Calculated properties

r2SCAN ΔSCF on r2SCAN+rVV10 geometries run on am-SiO2 with a surface OH concentration of 4.1 per nm², C atom (in a molecule with no bond to the surface; bonded to 3 H and S) of intact adsorbed MeSO3H, coverage 0.69 × 10¹⁴ cm⁻² (remark: its lab check passed, but had no case like this; one small patch, and a learned potential made the glass; the surface is metastable, as it has a lower form) finished: core-level C 1s binding energy (from the vacuum level of the adsorbate-free surface, calibrated to one measured line) = 290.91 eV